Within HISS, P on Si's site near the interface of HfO2/SiO2 on Si(001) (2.1 Å into the Si from interface 1, the upper (001) face of Si against SiO2) (remark: one site in one model; one charge is only metastable; includes a wider rearrangement of the stack; the same calculation in HSE06 missed its lab check) is found to have a 0/-1 trap level above the silicon valence band edge of 1.52 eV.